titanium(0001) on a ScAlN2(100) [wurtzite (11-20)] substrate; r2SCAN+rVV10 (remark: this method failed a lab check: work of separation); work of separation 4.01 J/m²
platinum(001) on a potassium chloride (001) substrate; r2SCAN+rVV10; spacing 2.62 Å
TaIr/germanium(110) Schottky contact; r2SCAN with HSE06 band edges (remark: this method failed its lab check); electron barrier 0.51 eV; hole barrier 0.15 eV
SrZrxSn1−xO3 (x = 0.5)/potassium tantalate heterostructure on a (001) SrZr0.5Sn0.5O3 substrate; a dielectric-dependent hybrid + SOC; hole barrier from the first layer into the second -0.666 eV; calculated first layer's gap 6.703 eV; calculated second layer's gap 3.592 eV
YPt2(110) on a tellurium(10-10) substrate; r2SCAN+rVV10; shortest distance across 2.63 Å; interface dipole -1.58 eV
magnesium chloride (0001) on a NaInSe2(10-14) substrate; r2SCAN+rVV10; work of separation 0.19 J/m²; shortest distance across 3.31 Å; interface dipole -0.20 eV
dicalcium nitride/monolayer hafnium disulfide junction; r2SCAN+rVV10 with HSE06 band edges (remark: this method failed a lab check: a barrier's change between two contacts, against spectra); electron barrier 0.171 eV; hole barrier 1.882 eV
Cu6Sn5(001) on a silicon disulfide (110) substrate; r2SCAN+rVV10 (remark: this method failed a lab check: work of separation); work of separation 0.26 J/m²